Calculated properties

| formula | case | functional | remark | shortest bond length Ir-Ir [Å] | longest bond length Ir-Ir [Å] | bond length Ir-Si (to the adsorbate) [Å] |
|---|---|---|---|---|---|---|
| bare Ir(111) | surface Ir atom (bonded to 9 Ir, and to Si of the adsorbate; 0.1 Å above the adsorbate-free surface's top heavy atom; one of 2 alike) beside reacted SiH2I2 (split into SiH (on Ir), H (on Ir) and 2 × I (on Ir)), coverage 0.98 per nm² | r²SCAN+rVV10 | other products may be lower | 2.63 | 2.82 | 2.30 |